compound  symmetry  system  measured  theory  remark  result
ThCr2Si2-type SrCo2P2  I4/mmm, No. 139  (101) surface plane, 7.1 Å thick film  -  PBEsol  -  density of electronic states g(E) within roughly 0.2 eV on either side of the Fermi level 0.515 states/eV per atom
monoclinic VSnS3Se  P2_1/m, No. 11  -  -  PBE  -  magnetic moment 0.14 μB/atom
ScTaB2  Pmn21  -  -  PET-MAD-S 1.6 (machine-learned potential)  -  V/N 12.0 Å³ per atom
alpha-magnesium hydride  P4_2/mnm, No. 136  (100) surface plane, 6.8 Å thick film  -  r2SCAN+D3(BJ)  -  ionization energy 6.27 eV
LiAg3  P63/mmc  Cu substituting for Li, 25% Cu  -  r²SCAN  -  length of lattice vector a 5.706 Å; c 4.655 Å; mean dopant-site bond length (CN = 12) 2.836 Å; volume change per atom -1.079 %
beta-Ge3N4  P63/m  (0001) surface, 4.6 Å film  -  PBEsol  -  average nearest-neighbor distance 1.804 Å; z_max − z_min of the slab's atomic positions 3.887 Å; shortest nearest-neighbor distance 1.750 Å
GeSi3C3Sn  P3m1  Sb substituting for Ge, 1 in 4  -  LDA  -  density of electronic states g(E) within roughly 0.4 eV on either side of the Fermi level 0.200 states/eV per atom
tetragonal Y2BiO2  I4/mmm, No. 139  N incorporated on the O sublattice (N_O), at a (001) biaxial strain of -0.75% (ordered structure's axes), site fraction 1/10  -  PBE  doubtful: it includes the strain energy of another functional's geometry  ΔE_sub 3.72 eV
orthorhombic Fe2CoNi  Imm2, No. 44  (100) surface plane, 3.7 Å thick film  -  PBE  -  average nearest-neighbor distance 2.392 Å; z_max − z_min of the slab's atomic positions 2.403 Å; shortest nearest-neighbor distance 2.289 Å
InGaSb2  P3m1  (11-20) surface, 6.7 Å film  -  PBE+D3  doubtful: it includes the strain energy of another functional's geometry  surface energy per unit area 0.48 J/m^2
MgO (magnesia)  -  (001) surface plane, 8.5 Å thick film  MgO (Fm-3m): ionisation energy = 6.7 eV (MIES)  HSEsol  -  ionization energy 6.43 eV
trigonal AuCuSn2  P-3m1, No. 164  (11-20) surface plane, 4.2 Å thick film  -  PBEsol  -  workfunction 4.55 eV
NbSiAs  -  film, in (100) orientation,, slab thickness of about 10 Å  -  r²SCAN  -  density of electronic states g(E) within roughly 0.2 eV on either side of the Fermi level 0.349 states/eV per atom
α-LiH2N  I-4  neutral Li vacancy (13-fold site), 32-atom cell  -  PBEsol  -  average outward displacement of the defect's nearest neighbors -0.022 Å; maximum change in position of a host atom 0.544 Å
tetragonal Al5P2As3  I-4m2, No. 119  (100) surface plane, 5.9 Å thick film  -  HSE06  -  electron affinity 4.99 eV
TiN (titanium mononitride)  -  (110) surface plane, 6.0 Å thick film  -  PBE  -  surface energy per unit area 2.70 J/m^2
B20 cobalt monosilicide  P2_13, No. 198  Al incorporated on the Si sublattice (Al_Si), 12.5% Al doping  -  PBEsol  -  length of lattice vector a 4.418 Å; mean dopant-site bond length (CN = 13) 2.553 Å; volume change per atom 1.311 %
monoclinic Al2NP  Cm, No. 8  Si incorporated on the P sublattice (Si_P), 25% Si-doped, at a (10-10) biaxial strain of -2.25% (ordered structure's axes)  -  PBE  -  length of lattice vector a 6.167 Å; b lattice parameter 3.411 Å; c 5.664 Å; mean dopant-site bond length (CN = 4) 2.321 Å; volume change per atom 0.471 %
monoclinic Cd2Hg2MgZnTe6  C2, No. 5  -  -  MACE-MPA-0 (machine-learned potential)  -  arithmetic mean of the Voigt and Reuss shear moduli 13.76 GPa; isotropic Young's modulus in the Voigt–Reuss–Hill (VRH) scheme 36.60 GPa; maximum zone-centre phonon frequency ω_max of the modelled cell 221.6 cm-1; energy relative to the composition-weighted average of CdHgZnTe3 and CdHgMgTe3 in their Imm2 forms 1.243 meV per atom; VRH Poisson's ratio 0.330; polycrystalline P-wave velocity 3.056 km s⁻¹
trigonal CdMn3Se4  P3m1, No. 156  at a (0001) biaxial strain of +2.4%  -  PBE  -  calculated max. energy gap near EF 0.280 eV; calculated HOMO-LUMO gap 0.280 eV
MoNi  -  film, in (110) orientation,, ≈11-Å-thick layer, film plane {100} in the underlying cubic frame, outermost Ni exchanged for Co  -  PBE  -  density of electronic states g(E) within roughly 0.2 eV on either side of the Fermi level 0.887 states/eV per atom
TiNb2Al8  C2/m  -  -  LDA  doubtful: it includes the strain energy of another functional's geometry  formation energy from the elements -0.33 eV per atom
orthorhombic Ga2AlAsSb2  Imm2, No. 44  -  -  r²SCAN  -  V/N 26.9 Å³ per atom
In2AlSb3  I-4m2  (100) surface, 9.1 Å film  -  HSE06@PBE  -  calculated band gap 1.24 eV
monoclinic Sc3Al2N5  C2/m, No. 12  -  -  PET-OMAD-S (machine-learned potential)  -  formation energy from the elements -1.72 eV per atom
trigonal Ti3Co3Ge2Si  P3, No. 143  -  -  rSCAN  -  density of electronic states g(E) within roughly 0.4 eV on either side of the Fermi level 0.696 states/eV per atom
Co2Al5  P63/mmc  neutral Co interstitial, 28-atom cell, Co-rich  -  PET-OMat-S (machine-learned potential)  -  defect formation energy 0.45 eV
hieratite (potassium silicofluoride)  -  (110) surface plane, 8.6 Å thick film  -  HSE06@PBE  -  ionization energy 10.09 eV
orthorhombic InGaAlAs3  Imm2, No. 44  -  -  PBE  -  K0 59 GPa
orthorhombic PtPdSi2  Pmn2_1, No. 31  neutral Si monovacancy (V_Si) (site 2 of 2), 32 atoms per supercell, pure elements as reference  -  PBEsol  doubtful: it includes the strain energy of another functional's geometry  defect formation energy 1.52 eV
theta-Al2O3  C2/m  (001) surface, 21.9 Å film  Al2O3 (phase not stated): mean surface energy = 0.905 J/m² (polycrystal)  PBE+rVV10L  doubtful: it includes the strain energy of another functional's geometry  surface energy per unit area 1.71 J/m^2
monoclinic Na3HF2  C2/m, No. 12  (001) surface plane, 12.7 Å thick film  -  PW91  -  electron affinity 0.84 eV